- F-adsorbed Ge(100) (θ = 1.6 F/nm², clean starting surface: p(2×2), buckled dimers), 1.28 nm^2 surface supercell: r2SCAN+rVV10 (remark: from a provisional projection) ICOHP_avg,before of retained Ge–Ge back bonds for surface Ge that ends up bonded to 1 added F -4.86 eV, average back-bond ICOHP to Ge after surface modification (unbroken bonds, surface Ge with 1 added F) -5.02 eV